DFT results

Crystal	Space group	System	Functional	Remark	Result
BaCa2P2	P-3m1	(10-11) surface, 10.8 Å film	vdW-DF2	-	electron affinity 2.29 eV
LaHf2Ir2	I4/mmm	neutral antisite Hf on the La sublattice (Hf(La)), 25-atom cell	TASK	-	DOS near EF (about ±0.4 eV) 0.743 states/eV per atom
Ba4O3	R-3m	Sr-on-Ba substitution (Sr(Ba)) (3-fold site), 1 in 16	GGA-PBEsol	-	DOS near EF (about ±0.4 eV) 0.399 states/eV per atom
TiPd9Al2	P4/mmm	Pt-on-Pd substitution (Pt(Pd)) (site 3 of 4), 1 in 36	HSE	-	DOS near EF (about ±0.4 eV) 0.449 states/eV per atom
CoSb2O3Br2	P-1	-	vdW-DF2	not the ground state	maximum spin magnetic moment on a single atom 2.507 μB
YbCeSe3(100) surface	Cmcm	4.0 Å film	GGA-PBEsol	-	average distance from each atom to its closest neighbor 2.787 Å; separation of the film's two opposite outermost atomic planes 3.157 Å; shortest interatomic distance d_min 2.748 Å
Nb4Au	C2/m	-	r²SCAN	-	shortest interatomic distance d_min 2.743 Å
MgZn5S4Se2	Cm	neutral Cu at an interstitial site (Cu(i)), 24-atom cell, from the pure elements	r2SCAN+D4	-	formation energy 3.07 eV
Ag4TeO5(001) surface	I4/m	5.9 Å film	HISS	-	theoretical smallest direct gap 1.996 eV
Sr3CaZn4	P4/mmm	-	r²SCAN	-	DOS near EF (about ±0.4 eV) 0.680 states/eV per atom
platinum dioxide(001) surface	Pa-3	4.9 Å film	vdW-DF3-opt2	-	work function 6.71 eV
beta-tungsten monoboride	-	P-on-B substitution (P(B)), 25% P	r2SCAN+SOC	-	DOS near EF (about ±0.4 eV) 0.400 states/eV per atom
Cs2SrMgBi2	P-4m2	neutral Cs vacancy, 24-atom cell	HISS	-	total spin magnetic moment of the cell 1 μB; maximum spin magnetic moment on a single atom 0.292 μB
RuRh2Pt6(001) surface	C2/m	7.8 Å film	GGA-PBEsol	-	DOS near EF (about ±0.2 eV) 1.764 states/eV per atom
Ir2CoAl3	P4/mmm	neutral Co-site vacancy (V(Co)), 24-atom cell	r²SCAN	-	mean radial shift ⟨Δr⟩ of the defect's first neighbours (negative if inward) -0.037 Å; maximum displacement of a host atom from its unrelaxed position 0.039 Å
AuAl(0001) surface	P63/mcm	9.5 Å film	r2SCAN+SOC	-	work function 4.74 eV
Al5P3As2(010) surface	Cm	5.9 Å film	HSE	-	theoretical smallest direct gap 1.192 eV
ScZr5Zn4	P4/mmm	Hg-on-Zn substitution (Hg(Zn)) (site 1 of 2), 1 in 16	r²SCAN	-	DOS near EF (about ±0.4 eV) 0.754 states/eV per atom
CaCuO2	Cmcm	P-on-O substitution (P(O)) (3-fold site), 1 in 16	r2SCAN+D3(BJ)	-	DOS near EF (about ±0.4 eV) 0.234 states/eV per atom
L21 HfNi2Al(110) surface	-	4.3 Å film	HSE	doubtful: it includes the strain energy of another functional's geometry	surface energy 1.81 J/m^2
Cs2SrPb2Se4	C2/m	-	MACE-MPA-0 (machine-learned potential)	-	ΔEf -1.11 eV per atom
GaGeSe	C2/m	-	r2SCAN+D3(BJ)	-	bulk modulus K 37 GPa
HfP2O6Cl2	P-3m1	-	r2SCAN+D3(BJ)	-	ΔEf -2.60 eV per atom
Sc6Au5Ag	-	(010) surface slab, about 7 Å thick ({110} on the underlying cubic axes), with Pd for the outermost Au	mBEEF	-	work function 3.50 eV